Calculated properties

| Compound | Space group | System | Theory | Result |
|---|---|---|---|---|
| Ru2PAs | Pmn21 | (100) surface, 8.0 Å film | PBEsol | γ_surf 1.59 J m⁻² |
| AgCuAl3 | P3m1 | - | PBE | volume 16.5 Å3/atom |